Computed values

Task: estimate the scalar-relativistic r2SCAN result for an isolated pair of neutral Hf and Tl atoms (lowest electronic state found, head-on collision, by centre-of-mass energy) (remark: not checked against measurements; lacks spin-orbit coupling, which matters here).
Answer: distance of closest approach (at 1 eV) 2.215 Å, distance of closest approach (at 3 eV) 2.074 Å, distance of closest approach (at 10 eV) 1.836 Å, distance of closest approach (at 30 eV) 1.573 Å and distance of closest approach (at 100 eV) 1.271 Å

Task: estimate the rev-vdW-DF2//r2SCAN+rVV10 result for the ligand transfer F* + SiFCl3 → Cl* + SiF2Cl2, which hands Cl to a top Zr atom (originally bonded to 6 F) on (100) face of β-ZrF<sub>4</sub> (surface area of 1.54 nm² per cell) (remark: not checked against measurements).
Answer: adsorption energy before reaction (negative if bound) -0.50 eV, reaction energy (from the separated reactants to the adsorbed products, before desorption) -0.34 eV and reaction energy (from the separated reactants to the separated products, in the surface's lowest form found) -0.22 eV

Task: estimate the DFT-HSE06 result for a substitutional palladium impurity at the silicon site (PdSi) in β-trisilicon tetranitride (charge 0, spin 1, about C1 symmetry, nucleus: N with 2 Si at 1.68 to 1.69 Å and 1 Pd at 2.05 Å, 2.05 Å from the atom with the most spin) (remark: the ground state is unsure).
Answer: net p spin on the atom (in its PAW sphere) 0.206 electrons

Task: estimate the PBEsol on rescaled r2SCAN geometries result for a freestanding 1.05-nm-diameter nanowire oriented along the [10-10] direction of rhenium (P6<sub>3</sub>/mmc, No. 194) (28 atoms per unit cell) (remark: functionals differ widely on its moments).
Answer: density of states at the Fermi level 1.18 states/(eV atom)